We ran mTASK on orthorhombic barium triselenide (BaSe3) [Cmcm, no. 63] and found that its CBM effective mass is 0.54 m0.